First-principles data

LaBiGa2O6 in No. 146 by PBE → density 7.843 g/cm³, mean distance to the nearest neighbour 2.067 Å, lattice constant a 5.598 Å, lattice constant c 13.65 Å, mean distance from the La site to its 6 nearest neighbours 2.540 Å